Simulation summary

DFT-r2SCAN run on 4H-carborundum, C-Ga pair (C_{i}–Ga_{Si}), lowest-energy configuration for each charge state (remark: not checked against measurements) finished: (0/-1) level relative to the valence band maximum = 1.65 eV, pressure coefficient of the (0/-1) charge transition level with respect to the valence band edge = 1 meV/GPa, rate of change with pressure of EC − ET for the (0/-1) level = 1 meV/GPa
DFT-r2SCAN run on alpha-aluminum(III) oxide, H-Zn pair (H_{i}–Zn_{Al}), overall spin moment 0 μB when the defect charge is 0, 1 μB when it is -1, metastable arrangement when it is 0 (remark: one charge is never the lowest (negative U); this method missed its lab check) finished: (0/-1) level relative to the valence band maximum = 5.38 eV, (0/-1) level's depth below the conduction band minimum = 1.77 eV
DD-RSH-CAM run on MgZn3Se4 (space group P-43m), Nb on Zn's site, an ordered alloy (remark: less sure for a partly filled d or f shell) finished: (+2/+1) level relative to the valence band maximum = 0.80 eV, (+2/+1) level's depth below the conduction band minimum = 2.57 eV, (+1/0) level relative to the valence band maximum = 2.68 eV, (+1/0) level's depth below the conduction band minimum = 0.69 eV
DD-RSH-CAM run on hafnium(IV) silicate (space group I4_1/amd), Gd atom occupying a Si lattice site (Gd_{Si}) (remark: this method missed its lab check; 4f levels left out) finished: (+2/+1) level relative to the valence band maximum = 2.29 eV, (+2/+1) level's depth below the conduction band minimum = 6.61 eV
r2SCAN+rVV10 with HSE06 band edges run on ordered GeSe0.75S0.25 (space group P-1), interstitial H (H_{i}), ordered alloy (remark: a lower state may be missing) finished: (+1/-1) level relative to the valence band maximum = 0.87 eV, (+1/-1) level's depth below the conduction band minimum = 0.59 eV
r2SCAN with HSE06 band edges run on ordered Hf0.5Zr0.5O2 (space group Cmmm), Rh atom occupying a Hf lattice site (Rh_{Hf}) (remark: less sure for a partly filled d or f shell; the host's gap may be too narrow) finished: (+2/+1) level relative to the valence band maximum = 0.61 eV, (+2/+1) level's depth below the conduction band minimum = 4.69 eV, (+1/0) level relative to the valence band maximum = 1.27 eV, (+1/0) level's depth below the conduction band minimum = 4.03 eV, (0/-1) level relative to the valence band maximum = 1.89 eV, (0/-1) level's depth below the conduction band minimum = 3.41 eV
DFT-r2SCAN run on baddeleyite-type hafnium(IV) oxide, Cu-La pair (Cu_{i}–La_{Hf}), overall spin moment 0 μB when the defect charge is +2, 1 μB when it is +1, metastable arrangement when it is +1 (remark: this method missed its lab check) finished: (+2/+1) level relative to the valence band maximum = 0.63 eV, (+2/+1) level's depth below the conduction band minimum = 3.95 eV
rev-vdW-DF2 run on freestanding 1T-SnSe2 monolayer with one Pd adatom (remark: the adatom has sunk in, nearly as a split interstitial; such values missed their lab check) finished: (+1/0) level relative to the valence band maximum = 0.08 eV, (+1/0) level's depth below the conduction band minimum = 0.64 eV, charge-state transition energy E(+1/0) on the absolute vacuum scale = -6.10 eV
G0W0 from r2SCAN + r2SCAN relaxation energies run on ordered Ga0.25Al0.75P (space group P-43m), interstitial Pt (Pt_{i}), ordered alloy (remark: a lower state may be missing; spin-orbit coupling matters here, and is left out; less sure for a partly filled d or f shell; a charge may not be stable; not converged with the cell's size; not checked against measurements) finished: (+2/+1) level relative to the valence band maximum = 0.21 eV
DD-RSH-CAM run on rhombohedral aluminium trifluoride, S atom occupying a F lattice site (S_{F}) (remark: the host's gap may be too wide; this method missed its lab check) finished: (+3/+1) level relative to the valence band maximum = 6.14 eV, (+3/+1) level's depth below the conduction band minimum = 9.39 eV
DFT-HSE06 run on Si2N2O (space group Cmc21), Fe on Si's site, net spin 4 μB at charge 0 and 5 μB at charge -1 finished: (0/-1) level relative to the valence band maximum = 1.09 eV, (0/-1) level's depth below the conduction band minimum = 5.50 eV
r2SCAN with HSE06 band edges + a polaron self-interaction correction run on ordered In0.5Al0.5P (space group P-4m2), Li atom occupying an Al lattice site (Li_{Al}) (remark: may be too deep) finished: (-1/-2) level relative to the valence band maximum = 0.66 eV, (-1/-2) level's depth below the conduction band minimum = 1.61 eV
r2SCAN with HSE06 band edges run on orthorhombic perovskite lead(II) zirconate (space group Pbam), Re atom occupying a Pb lattice site (Re_{Pb}), Wyckoff letter h, multiplicity 4, 8-fold coordinated by O, mean bond length 2.73 Å (remark: spin-orbit coupling matters here, and is left out; less sure for a partly filled d or f shell; a charge may not be stable; the host's gap is unsure) finished: (0/-1) level relative to the valence band maximum = 2.97 eV, (0/-1) level's depth below the conduction band minimum = 0.89 eV, (-1/-2) level relative to the valence band maximum = 3.01 eV, (-1/-2) level's depth below the conduction band minimum = 0.85 eV, (-2/-3) level relative to the valence band maximum = 3.04 eV, (-2/-3) level's depth below the conduction band minimum = 0.82 eV
DD-RSH-CAM run on ordered In0.25Al0.75As (space group P-43m), interstitial Ru (Ru_{i}), ordered alloy (remark: a lower state may be missing; less sure for a partly filled d or f shell; this method missed its lab check) finished: (+2/+1) level relative to the valence band maximum = 0.36 eV, (+2/+1) level's depth below the conduction band minimum = 1.90 eV, (+1/0) level relative to the valence band maximum = 0.79 eV, (+1/0) level's depth below the conduction band minimum = 1.47 eV
DFT-HSE06 run on stibnite diantimony trisulfide, Bi atom occupying a S lattice site (Bi_{S}), Wyckoff 4c, CN = 3 (Sb), d_avg = 2.75 Å (remark: spin-orbit coupling matters here, and is left out; a charge may not be stable; an unsure finite-size correction; not checked against measurements) finished: (+7/+5) level relative to the valence band maximum = 0.10 eV, (+7/+5) level's depth below the conduction band minimum = 1.74 eV
r2SCAN with HSE06 band edges run on cubic scandium sesquioxide, Bi atom occupying a Sc lattice site (Bi_{Sc}), lattice site of multiplicity 8 and Wyckoff letter a, bonded to 6 O, bond lengths averaging 2.12 Å (remark: spin-orbit coupling matters here, and is left out; the host's gap may be too narrow) finished: (+2/0) level relative to the valence band maximum = 1.90 eV, (+2/0) level's depth below the conduction band minimum = 3.79 eV, (0/-2) level relative to the valence band maximum = 4.88 eV, (0/-2) level's depth below the conduction band minimum = 0.81 eV